AcF3 (Pmmn) by DFT (PBEsol) -> magnetic moment 0.0 μB per atom
CaPtRh2O6 (Cmcm) by DFT (r2SCAN) -> magnetic moment 0.0 μB per atom
CaGa2As2 (R-3m) by rev-vdW-DF2 -> magnetic moment 0.0 μB per atom
LiCaAuSb (No. 216) by DFT (r2SCAN) -> magnetic moment 0.0 μB per atom